First-principles data

## Al₂MnSe₂S₂ [C2]
DFT (r2SCAN) results
root mean square displacement (RMSD) of Se along the crystallographic a axis at 298 K: 0.107 angstrom
r.m.s. amplitude of vibration of selenium parallel to the b axis at 298 K: 0.108 angstrom
rms displacement of Se along c at 298 K: 0.101 angstrom
root mean square displacement (RMSD) of S along the crystallographic a axis at 298 K: 0.097 angstrom
r.m.s. amplitude of vibration of sulfur parallel to the b axis at 298 K: 0.106 angstrom
rms displacement of S along c at 298 K: 0.106 angstrom

## NiP₂S₆ [C2]
r2SCAN+rVV10 results
root mean square displacement (RMSD) of Ni along the crystallographic a axis at 298 K: 0.080 angstrom
r.m.s. amplitude of vibration of nickel parallel to the b axis at 298 K: 0.083 angstrom
rms displacement of Ni along c at 298 K: 0.104 angstrom
root mean square displacement (RMSD) of P along the crystallographic a axis at 298 K: 0.085 angstrom
r.m.s. amplitude of vibration of phosphorus parallel to the b axis at 298 K: 0.088 angstrom
rms displacement of P along c at 298 K: 0.108 angstrom

## BaAu2SnS4 [C2221]
r2SCAN+rVV10 results
root mean square displacement (RMSD) of Ba along the crystallographic a axis at 298 K: 0.144 angstrom
r.m.s. amplitude of vibration of barium parallel to the b axis at 298 K: 0.120 angstrom
rms displacement of Ba along c at 298 K: 0.124 angstrom
root mean square displacement (RMSD) of Au along the crystallographic a axis at 298 K: 0.110 angstrom
r.m.s. amplitude of vibration of gold parallel to the b axis at 298 K: 0.129 angstrom
rms displacement of Au along c at 298 K: 0.134 angstrom

## ZnGaAlF₆ (zinc gallium aluminum fluoride) [P312]
DFT (r2SCAN) results
rms displacement of Zn along c at 298 K: 0.157 angstrom
r.m.s. amplitude of thermal vibration of Zn transverse to the c-axis at T = 298 K: 0.107 angstrom
rms displacement of Ga along c at 298 K: 0.220 angstrom
r.m.s. amplitude of thermal vibration of Ga transverse to the c-axis at T = 298 K: 0.177 angstrom
rms displacement of Al along c at 298 K: 0.139 angstrom
r.m.s. amplitude of thermal vibration of Al transverse to the c-axis at T = 298 K: 0.104 angstrom

## CuAgPSe₄ [I4̄]
r2SCAN+rVV10 results
rms displacement of Ag along c at 298 K: 0.253 angstrom
r.m.s. amplitude of thermal vibration of Ag transverse to the c-axis at T = 298 K: 0.151 angstrom
rms displacement of Cu along c at 298 K: 0.163 angstrom
r.m.s. amplitude of thermal vibration of Cu transverse to the c-axis at T = 298 K: 0.144 angstrom
rms displacement of P along c at 298 K: 0.119 angstrom
r.m.s. amplitude of thermal vibration of P transverse to the c-axis at T = 298 K: 0.130 angstrom

## Sr2MnZrS5 [Cmc21]
DFT (r2SCAN) results
root mean square displacement (RMSD) of Sr along the crystallographic a axis at 298 K: 0.090 angstrom
r.m.s. amplitude of vibration of strontium parallel to the b axis at 298 K: 0.113 angstrom
rms displacement of Sr along c at 298 K: 0.132 angstrom
root mean square displacement (RMSD) of Mn along the crystallographic a axis at 298 K: 0.105 angstrom
r.m.s. amplitude of vibration of manganese parallel to the b axis at 298 K: 0.131 angstrom
rms displacement of Mn along c at 298 K: 0.110 angstrom

## CdAg₂SiSe₂S₂ [C2]
DFT (r2SCAN) results
root mean square displacement (RMSD) of Ag along the crystallographic a axis at 298 K: 0.183 angstrom
r.m.s. amplitude of vibration of silver parallel to the b axis at 298 K: 0.228 angstrom
rms displacement of Ag along c at 298 K: 0.215 angstrom
root mean square displacement (RMSD) of Cd along the crystallographic a axis at 298 K: 0.161 angstrom
r.m.s. amplitude of vibration of cadmium parallel to the b axis at 298 K: 0.141 angstrom
rms displacement of Cd along c at 298 K: 0.141 angstrom

## RbPtS₂O₈ [P1̄]
DFT (r2SCAN) results
root mean square displacement (RMSD) of S along the crystallographic a axis at 298 K: 0.105 angstrom
r.m.s. amplitude of vibration of sulfur parallel to the b axis at 298 K: 0.117 angstrom
rms displacement of S along c at 298 K: 0.103 angstrom
root mean square displacement (RMSD) of O along the crystallographic a axis at 298 K: 0.129 angstrom
r.m.s. amplitude of vibration of oxygen parallel to the b axis at 298 K: 0.138 angstrom
rms displacement of O along c at 298 K: 0.131 angstrom

## LaO₃ [Cmcm]
DFT (r2SCAN) results
root mean square displacement (RMSD) of La along the crystallographic a axis at 298 K: 0.071 angstrom
r.m.s. amplitude of vibration of lanthanum parallel to the b axis at 298 K: 0.081 angstrom
rms displacement of La along c at 298 K: 0.072 angstrom
root mean square displacement (RMSD) of O along the crystallographic a axis at 298 K: 0.110 angstrom
r.m.s. amplitude of vibration of oxygen parallel to the b axis at 298 K: 0.113 angstrom
rms displacement of O along c at 298 K: 0.096 angstrom

## HgZn₂Se₃ (mercury zinc selenide) [Cc]
r2SCAN+rVV10 results
root mean square displacement (RMSD) of Se along the crystallographic a axis at 298 K: 0.112 angstrom
r.m.s. amplitude of vibration of selenium parallel to the b axis at 298 K: 0.111 angstrom
rms displacement of Se along c at 298 K: 0.114 angstrom

## BiCrSbO6 [P42nm]
r2SCAN+U results
rms displacement of Bi along c at 298 K: 0.054 angstrom
r.m.s. amplitude of thermal vibration of Bi transverse to the c-axis at T = 298 K: 0.071 angstrom
rms displacement of Cr along c at 298 K: 0.053 angstrom
r.m.s. amplitude of thermal vibration of Cr transverse to the c-axis at T = 298 K: 0.062 angstrom
rms displacement of Sb along c at 298 K: 0.049 angstrom
r.m.s. amplitude of thermal vibration of Sb transverse to the c-axis at T = 298 K: 0.059 angstrom

## B₂S₂O₉ [C2]
r2SCAN+rVV10 results
root mean square displacement (RMSD) of B along the crystallographic a axis at 298 K: 0.073 angstrom
r.m.s. amplitude of vibration of boron parallel to the b axis at 298 K: 0.074 angstrom
rms displacement of B along c at 298 K: 0.092 angstrom
root mean square displacement (RMSD) of S along the crystallographic a axis at 298 K: 0.066 angstrom
r.m.s. amplitude of vibration of sulfur parallel to the b axis at 298 K: 0.069 angstrom
rms displacement of S along c at 298 K: 0.085 angstrom

## Sr₂BiAlSe₅ (strontium bismuth aluminum selenide) [Cmc2₁]
r2SCAN+rVV10 results
root mean square displacement (RMSD) of Al along the crystallographic a axis at 298 K: 0.093 angstrom
r.m.s. amplitude of vibration of aluminum parallel to the b axis at 298 K: 0.106 angstrom
rms displacement of Al along c at 298 K: 0.105 angstrom
root mean square displacement (RMSD) of Se along the crystallographic a axis at 298 K: 0.097 angstrom
r.m.s. amplitude of vibration of selenium parallel to the b axis at 298 K: 0.111 angstrom
rms displacement of Se along c at 298 K: 0.108 angstrom

## CaVF₆ (calcium vanadium fluoride) [P1̄]
r2SCAN+U results
root mean square displacement (RMSD) of F along the crystallographic a axis at 298 K: 0.172 angstrom
r.m.s. amplitude of vibration of fluorine parallel to the b axis at 298 K: 0.171 angstrom
rms displacement of F along c at 298 K: 0.170 angstrom

## ZnBeTe₂ (zinc beryllium telluride) [Cm]
r2SCAN+rVV10 results
r.m.s. amplitude of vibration of zinc parallel to the b axis at 298 K: 0.114 angstrom
rms displacement of Zn along c at 298 K: 0.109 angstrom
root mean square displacement (RMSD) of Be along the crystallographic a axis at 298 K: 0.105 angstrom
r.m.s. amplitude of vibration of beryllium parallel to the b axis at 298 K: 0.110 angstrom
rms displacement of Be along c at 298 K: 0.109 angstrom

## MnZnSeS [R3m]
DFT (r2SCAN) results
rms displacement of S along c at 298 K: 0.110 angstrom
r.m.s. amplitude of thermal vibration of S transverse to the c-axis at T = 298 K: 0.110 angstrom

## Ba₃TiNb₂O₉ (barium titanium niobium oxide) [P3̄m1]
r2SCAN+U results
rms displacement of Ba along c at 298 K: 0.072 angstrom
r.m.s. amplitude of thermal vibration of Ba transverse to the c-axis at T = 298 K: 0.073 angstrom
rms displacement of Ti along c at 298 K: 0.059 angstrom
r.m.s. amplitude of thermal vibration of Ti transverse to the c-axis at T = 298 K: 0.059 angstrom
rms displacement of Nb along c at 298 K: 0.051 angstrom
r.m.s. amplitude of thermal vibration of Nb transverse to the c-axis at T = 298 K: 0.053 angstrom

## POF [P2₁]
r2SCAN+rVV10 results
root mean square displacement (RMSD) of F along the crystallographic a axis at 298 K: 0.212 angstrom
r.m.s. amplitude of vibration of fluorine parallel to the b axis at 298 K: 0.190 angstrom
rms displacement of F along c at 298 K: 0.223 angstrom

## NiP2O7 [P21]
r2SCAN+U results
root mean square displacement (RMSD) of O along the crystallographic a axis at 298 K: 0.089 angstrom
r.m.s. amplitude of vibration of oxygen parallel to the b axis at 298 K: 0.083 angstrom
rms displacement of O along c at 298 K: 0.094 angstrom

## AuGaS₂ (gold gallium sulfide) [Cc]
DFT (r2SCAN) results
root mean square displacement (RMSD) of Au along the crystallographic a axis at 298 K: 0.114 angstrom
r.m.s. amplitude of vibration of gold parallel to the b axis at 298 K: 0.123 angstrom
rms displacement of Au along c at 298 K: 0.137 angstrom
root mean square displacement (RMSD) of Ga along the crystallographic a axis at 298 K: 0.098 angstrom
r.m.s. amplitude of vibration of gallium parallel to the b axis at 298 K: 0.110 angstrom
rms displacement of Ga along c at 298 K: 0.109 angstrom

## KBPO₄F [Cc]
DFT (r2SCAN) results
root mean square displacement (RMSD) of K along the crystallographic a axis at 298 K: 0.135 angstrom
r.m.s. amplitude of vibration of potassium parallel to the b axis at 298 K: 0.134 angstrom
rms displacement of K along c at 298 K: 0.122 angstrom
root mean square displacement (RMSD) of B along the crystallographic a axis at 298 K: 0.083 angstrom
r.m.s. amplitude of vibration of boron parallel to the b axis at 298 K: 0.079 angstrom
rms displacement of B along c at 298 K: 0.104 angstrom

## AuSbO4 [Cc]
DFT (r2SCAN) results
root mean square displacement (RMSD) of Au along the crystallographic a axis at 298 K: 0.053 angstrom
r.m.s. amplitude of vibration of gold parallel to the b axis at 298 K: 0.063 angstrom
rms displacement of Au along c at 298 K: 0.053 angstrom
root mean square displacement (RMSD) of Sb along the crystallographic a axis at 298 K: 0.054 angstrom
r.m.s. amplitude of vibration of antimony parallel to the b axis at 298 K: 0.058 angstrom
rms displacement of Sb along c at 298 K: 0.053 angstrom

## BaCuSe₂O₆ [C2/c]
DFT (r2SCAN) results
root mean square displacement (RMSD) of Se along the crystallographic a axis at 298 K: 0.123 angstrom
r.m.s. amplitude of vibration of selenium parallel to the b axis at 298 K: 0.103 angstrom
rms displacement of Se along c at 298 K: 0.101 angstrom
root mean square displacement (RMSD) of O along the crystallographic a axis at 298 K: 0.164 angstrom
r.m.s. amplitude of vibration of oxygen parallel to the b axis at 298 K: 0.128 angstrom
rms displacement of O along c at 298 K: 0.119 angstrom

## MgAg₂SiSe₃S [Cm]
DFT (r2SCAN) results
root mean square displacement (RMSD) of Ag along the crystallographic a axis at 298 K: 0.210 angstrom
r.m.s. amplitude of vibration of silver parallel to the b axis at 298 K: 0.207 angstrom
rms displacement of Ag along c at 298 K: 0.178 angstrom
root mean square displacement (RMSD) of Mg along the crystallographic a axis at 298 K: 0.130 angstrom
r.m.s. amplitude of vibration of magnesium parallel to the b axis at 298 K: 0.132 angstrom
rms displacement of Mg along c at 298 K: 0.147 angstrom